NaTl2InF6 (space group Fm-3m) was studied in time-dependent LDA, where its energy of the dominant peak in the electron energy-loss spectrum from time-dependent DFT equals 17.5 eV.

CrAs2O7 (space group P1, No. 1) was studied in time-dependent LDA, where its energy of the dominant peak in the electron energy-loss spectrum from time-dependent DFT equals 25.5 eV.